Computed values

At the r2SCAN+rVV10 with HSE06 band edges level, TiAl(101) deposited on tetragonal zirconia-structured HfO2(001) shows a Φ_Bn of 1.22 eV.
According to r2SCAN with HSE06 band edges, Ni2Si on ZnO(0001) (remark: this method failed its lab check) has a Φ_Bn of -0.87 eV and a Φ_Bp of 3.37 eV.
At the r2SCAN+rVV10 with HSE06 band edges level, the cubic CoSi(110)/monoclinic Cu2GeSe3(010) contact (remark: this method failed a lab check: a barrier's change between two metals on one substrate) shows a Φ_Bn of -0.02 eV and a Φ_Bp of 0.50 eV.
At the r2SCAN with HSE06 band edges level, ZrB2 on α-Ga2O3(0001) (remark: this method failed its lab check) shows a Φ_Bn of 0.25 eV and a Φ_Bp of 4.37 eV.
According to r2SCAN+rVV10 with HSE06 band edges, TiN(001) deposited on Sc2Si2O7(110) has a Φ_Bn of 1.40 eV.
According to r2SCAN with HSE06 band edges, the HfCo2/AlGaN2(10-10) metal-semiconductor junction (remark: this method failed its lab check) has a Φ_Bn of 1.72 eV and a Φ_Bp of 2.46 eV.
According to r2SCAN with HSE06 band edges, the ScPd2Ga/GaAs(100) metal-semiconductor junction (remark: this method failed its lab check) has a Φ_Bn of 0.67 eV and a Φ_Bp of 0.55 eV.
At the r2SCAN with HSE06 band edges level, the YPd3/GaN(000-1) metal-semiconductor junction (remark: this method failed its lab check) shows a Φ_Bn of 1.37 eV and a Φ_Bp of 1.79 eV.
According to HSE06, (10-11)-oriented Ti5Si3 contact on (001)-oriented silicon, with indium substituted for silicon at the interface (1.69×10¹⁴/cm²) (remark: another sort of site lies lower; an idealized interface; the same calculation in r2SCAN failed its lab check) has an electron SBH of 0.60 eV and a Schottky barrier height to p-type material, φ_Bp of 0.55 eV.
At the r2SCAN+rVV10 with HSE06 band edges level, the B20 PdGa(111)/trigonal CaZn2P2(0001) contact (remark: this method failed a lab check: a barrier's change between two metals on one substrate) shows a Φ_Bn of 1.13 eV and a Φ_Bp of 0.37 eV.
At the r2SCAN with HSE06 band edges level, the ZrB2/InP(100) metal-semiconductor junction (remark: this method failed a lab check: a barrier's change between two contacts on one III–V crystal; this method failed a lab check: a barrier's change between two nitrides or other such compounds on Si or Ge) shows a Φ_Bn of 0.33 eV and a Φ_Bp of 1.00 eV.
At the HSE06 level, F_i at the C54-TiSi2(111)/Si(001) interface (1.12×10¹⁴/cm²) (remark: another sort of site lies lower; an idealized interface; the same calculation in r2SCAN failed its lab check) shows an electron SBH of 0.52 eV and a Schottky barrier height to p-type material, φ_Bp of 0.63 eV.
At the r2SCAN with HSE06 band edges level, HfPd3 on SiGe(001) (remark: this method failed its lab check) shows a Φ_Bn of 0.73 eV and a Φ_Bp of 0.30 eV.
At the r2SCAN+rVV10 with HSE06 band edges level, R-3m As(0001) on F-43m CdTe(110) (remark: this method failed a lab check: a barrier's change between two metals on one substrate) shows a Φ_Bn of 0.25 eV and a Φ_Bp of 1.04 eV.
According to r2SCAN with HSE06 band edges, Y3Ge5 on CdTe(001) (remark: this method failed a lab check: a barrier's change between two contacts on one III–V crystal; this method failed a lab check: a barrier's change between two nitrides or other such compounds on Si or Ge) has a Φ_Bn of 0.03 eV and a Φ_Bp of 1.21 eV.
At the r2SCAN+rVV10 with HSE06 band edges level, the tetragonal HfSiS(001)/cubic Cu3VS4(100) contact (remark: this method failed a lab check: a barrier's change between two metals on one substrate) shows a Φ_Bn of 1.39 eV and a Φ_Bp of 0.61 eV.